Computed values

At the PBE level, the point defect V_Hf⁰ in HfZrCN in R3m (28-atom host supercell, chemical potentials taken from the elemental phases) shows a ΔEf of 5.42 eV. At the PET-MAD-S 1.6 (machine-learned potential) level, the point defect V_Ti⁰ in Hf2TiC3 in P-3m1 (24-atom host supercell, chemical potentials taken from the elemental phases) shows a ΔEf of 9.54 eV. At the PBEsol level, the point defect V_C⁰ (site 1 of 3) in Ti8C5 in R-3m (26-atom host supercell, C-rich regime) shows a ΔEf of 2.92 eV. At the PBE level, a neutral Mg-on-K antisite in K2MgZnF6 in Fm-3m (30-atom cell, from the pure elements) shows a ΔEf of 2.42 eV. According to TPSS, the point defect V_Pt⁰ in PtHg4 in Im-3m (25-atom host supercell, Hg-rich regime) (remark: doubtful: it includes the strain energy of another functional's geometry) has a ΔEf of 1.56 eV. According to PBEsol, the point defect Li_Na⁰ in ordered Na0.5Li0.5Ta0.5Nb0.5O3 in R3 (40-atom host supercell, chemical potentials taken from the elemental phases) has a ΔEf of -0.28 eV. At the PBE level, the point defect V_Te⁰ (site 3 of 4) in ordered W0.25Mo0.75Te2 in Pmm2 (24-atom host supercell, chemical potentials taken from the elemental phases) (remark: doubtful: it includes the strain energy of another functional's geometry) shows a ΔEf of 2.58 eV. At the WC level, a neutral Al-on-Ga antisite in GaAl2N3 in Cmc21 (48-atom cell, from the pure elements) (remark: doubtful: it includes the strain energy of another functional's geometry) shows a ΔEf of -1.88 eV. At the BLYP level, the point defect Cr_Hf⁰ (next to 3 C and 3 N) in CrHf2CN2 in P3m1 (24-atom host supercell, chemical potentials taken from the elemental phases) (remark: doubtful: it includes the strain energy of another functional's geometry) shows a ΔEf of 2.48 eV. At the r2SCAN level, the point defect V_Mo⁰ in TaMoN2 in P-3m1 (36-atom host supercell, chemical potentials taken from the elemental phases) shows a ΔEf of 0.68 eV. According to RPBE, the point defect V_Ba⁰ (16-fold site) in K2BaSi4 in Ima2 (28-atom host supercell, chemical potentials taken from the elemental phases) (remark: doubtful: it includes the strain energy of another functional's geometry) has a ΔEf of 2.39 eV. At the PET-OMAD-S (machine-learned potential) level, the point defect V_O⁰ (4-fold site) in baddeleyite (ZrO2) (24-atom host supercell, Zr-rich regime) shows a ΔEf of 1.35 eV. According to r2SCAN, the point defect P_Hg⁰ in HgP4 in P21/c (40-atom host supercell, P-rich regime) has a ΔEf of 1.83 eV. According to revPBE, the point defect N_i⁰ in NbW2CN2 in C2 (24-atom host supercell, chemical potentials taken from the elemental phases) (remark: doubtful: it includes the strain energy of another functional's geometry) has a ΔEf of 5.34 eV. At the PBEsol level, a neutral N interstitial in LuThAl6 in P-6m2 (24-atom cell, from the pure elements) shows a ΔEf of -0.99 eV. At the r2SCAN level, the point defect V_S⁰ (site 3 of 3) in Pb6S5Se in P2/m (24-atom host supercell, chemical potentials taken from the elemental phases) shows a ΔEf of 2.53 eV. According to PET-OMat-S (machine-learned potential), a neutral H interstitial in hcp Ru in P63/mmc (36-atom cell, from the pure elements) has a ΔEf of 0.19 eV. At the SevenNet-l3i5 (machine-learned potential) level, the point defect V_Mg⁰ (next to 4 S) in ordered Mg0.4Zn0.6S0.8Se0.2 in Cm (30-atom host supercell, chemical potentials taken from the elemental phases) shows a ΔEf of 5.35 eV. According to r2SCAN, a neutral Ga vacancy (next to 4 P) in Ga3P2As in P3m1 (24-atom cell, from the pure elements) has a ΔEf of 4.48 eV. According to PBE, the point defect V_As⁰ (next to 1 As, 2 Os and 1 Ru) in OsRuAs4 in P2/m (24-atom host supercell, chemical potentials taken from the elemental phases) has a ΔEf of 3.30 eV. At the r2SCAN level, the point defect V_Nb⁰ (site 2 of 4) in Ta2Nb4AsP5 in Cm (36-atom host supercell, chemical potentials taken from the elemental phases) shows a ΔEf of 4.52 eV. At the PBEsol level, the point defect B_i⁰ in rock-salt NiH (32-atom host supercell, H-rich regime) shows a ΔEf of 1.08 eV. According to PET-OMAD-S (machine-learned potential), the point defect Sn_Ge⁰ (next to 1 Ge and 3 Sn) in ordered Sn0.25Ge0.75 in P63mc (32-atom host supercell, Ge-rich regime) has a ΔEf of 0.16 eV. At the PBEsol level, the point defect V_Mo⁰ (site 2 of 2) in TaWMo2P4 in Amm2 (24-atom host supercell, chemical potentials taken from the elemental phases) shows a ΔEf of 2.41 eV.